Task: estimate the r²SCAN result for Nb2O3 [R-3c].
Answer: volume per atom 12 Å³ per atom

Q: What does r²SCAN give for Ta5Hf3C6N3 [P-31m]?
A: The magnetic moment per atom is 0.0 μB per atom.

Task: estimate the DD-r²SCANH with spin-orbit coupling result for BaPa2O6 [P-31m].
Answer: calculated Eg 6.2 eV

Q: What does r²SCAN give for SmTiO3 [Pnma]?
A: The incompressibility is 192 GPa.

Task: estimate the r²SCAN result for ZrNi4Sn [F-43m].
Answer: crystal density 9.11 g/cc, energy relative to the most stable decomposition products 29 meV/atom, E_coh 4.95 eV atom⁻¹ and DOS at the Fermi level 0.83 per eV per atom

Task: estimate the r²SCAN result for CuTh [Cmcm].
Answer: formation energy from the elements -0.1 eV atom⁻¹

Q: What does HSE06 with spin-orbit coupling where it matters give for SnZn2SiN4 [Pmn21]?
A: The electron effective mass is 0.26 m_0.

Q: What does r²SCAN give for WTaN2 [P-6m2]?
A: The volume per atom is 10 Å³ per atom.

Task: estimate the r²SCAN result for a neutral Pd vacancy in Sr6YPd17 [R3m].
Answer: vacancy-induced change in total magnetic moment 0.00 μB

Q: What does r²SCAN give for V12Ag11IF72 [Cm] (spin-unpolarized)?
A: The volume per atom is 15 Å³ per atom.

Q: What does r²SCAN+rVV10 give for the (001) InBiS3 surface [Pm]?
A: The surface energy is 0.2 J/m^2.

Task: estimate the r²SCAN result for CaPd4Au8 [I4/mmm].
Answer: shear modulus G 32 GPa and elastic modulus (E) 89 GPa

Q: What does r²SCAN give for the (010) CdSnO4H2 surface [Cm]?
A: The surface energy is 1.3 J/m^2.

Q: What does r²SCAN+rVV10 give for YHg2Te4 [R-3m]?
A: The formation energy from the elements is -0.6 eV atom⁻¹.

Task: estimate the r²SCAN result for Y6Ge4SiTe [P21/m].
Answer: volume per atom 24 Å³ per atom

Task: estimate the HSE result for Bi4LaCs5Te10 [Cmcm].
Answer: bandgap calculated with spin–orbit coupling (SOC) 1.29 eV

Task: estimate the r²SCAN result for Pd6PrCa [P4/mmm].
Answer: formation energy from the elements -0.6 eV atom⁻¹

Task: estimate the r²SCAN result for Co4Fe3V [R-3m].
Answer: maximum local magnetic moment 3.13 μB, volume magnetization μ0M 2.05 T, spin polarization ratio at the Fermi energy (absolute value) 20 % and energy of the lowest non-ferromagnetic order relative to the ferromagnetic state 46.4 meV per magnetic atom

Task: estimate the r²SCAN result for the (01-12) surface of Tl8Ge5O14 [R-3c].
Answer: surface energy 0.3 J/m^2

Q: What does r²SCANh give for Sn2BiYO7 [Imma]?
A: The magnetic moment per atom is 0.0 μB per atom.

Q: What does HSE give for AuLuO2 [R-3m]?
A: The calculated Eg is 3.5 eV.

Task: estimate the r²SCAN result for the (010) surface of Ni16Pt15AuGe7Si24B [P1] (no spin).
Answer: surface energy 1.2 J/m^2

Q: What does r²SCAN+rVV10 give for BAsO3 [R3]?
A: The crystal density is 3.33 g/cc and the E_coh is 5.44 eV atom⁻¹.

Task: estimate the r²SCAN result for AlFe7B6 [Amm2].
Answer: shear modulus G 157 GPa and elastic modulus (E) 381 GPa